Calculated properties

bare non-crystalline InGaZnO₄, surface Ga atom (bonded to 4 O, and to F of the adsorbate; 0.9 Å below the adsorbate-free surface's top heavy atom) beside reacted XeF2 (split into Xe (on Zn) and 2 × F (on Ga)), at a coverage of 0.86/nm²
functional: PBEsol ΔSCF on r²SCAN+rVV10 geometries
remark: its lab check passed, but had no case like this; one small patch, and a learned potential made the glass; other products may be lower
E_B(Ga 2p3/2) − E_B(substrate Ga 2p3/2): 0.74 eV

clean GaN(101̄0) slab, surface Ga atom (bonded to 3 N, and to O of the adsorbate; 0.1 Å below the adsorbate-free surface's top heavy atom) beside reacted MoO2Cl2 (split into ClMoO2 (on Ga and N) and Cl (on Ga)), at a coverage of 1.01/nm²
functional: HSE06 ΔSCF on r²SCAN+rVV10 geometries
remark: its lab check passed, but had no case like this; other products may be lower
E_B(Ga 2p3/2) − E_B(substrate Ga 2p3/2): 0.29 eV